First-principles data

Task: estimate the HSE06 result for the tungsten-yttrium pair (W_Hf–Y_Zr) in HfZrO4 (hafnium zirconium oxide) in Pc (ordered phase of the alloy, minimum-energy defect configuration at each q) (remark: not checked against measurements).
Answer: relaxation volume in charge state 0 2.3 Å^3

Task: estimate the G0W0@ωB97X-D3(BJ)//ωB97X-D3(BJ) result for gaseous SiBr(NMe2) (name: bromo(dimethylamido)silicon).
Answer: binding energy of the occupied level numbered 1 from the HOMO, degenerate sets counted once 9.1 eV, binding energy of the occupied level numbered 2 from the HOMO, degenerate sets counted once 9.7 eV, binding energy of the occupied level numbered 3 from the HOMO, degenerate sets counted once 10.6 eV, binding energy of the occupied level numbered 4 from the HOMO, degenerate sets counted once 11.0 eV, binding energy of the occupied level numbered 5 from the HOMO, degenerate sets counted once 12.6 eV and binding energy of the occupied level numbered 6 from the HOMO, degenerate sets counted once 13.8 eV